Computed values

[r2SCAN] F6 Ir1 Zn1 [R3̄]: total magnetic moment per atom = 0.12 μB per atom
[PBEsol] Al1 Ga1 Sb2 [Cm]: conduction-band effective mass = 0.07 m0